Calculated properties

Within DFT (PBEsol), ZnHgCdBeS$_4$ (#6) is found to have an enthalpy of formation of -0.64 eV/atom. Within DFT (PBEsol), Bi$_2$Al$_2$Ga$_3$Sb$_3$ (#5) is found to have an enthalpy of formation of -0.03 eV/atom. Within PET-OMAD-S (machine-learned potential), AuK$_3$Se$_2$ (#167) is found to have an enthalpy of formation of -0.93 eV/atom. MgLi$_2$BrCl$_3$ (#38) was studied in HSE06 hybrid DFT, where its enthalpy of formation equals -1.89 eV/atom. Within r2SCAN+D3(BJ), SnHf$_2$S$_4$Te$_2$ (#8) is found to have an enthalpy of formation of -1.15 eV/atom. Within r2SCAN meta-GGA, GaZn$_2$La$_3$ (#123) is found to have an enthalpy of formation of -0.42 eV/atom. MoTaNb2C2 (P3m1) was studied in HSE06 hybrid DFT (remark: doubtful: it includes the strain energy of another functional's geometry), where its enthalpy of formation equals -0.57 eV/atom. Al3BPAsSb2 (Amm2) was studied in r2SCAN-L, where its enthalpy of formation equals -0.10 eV/atom.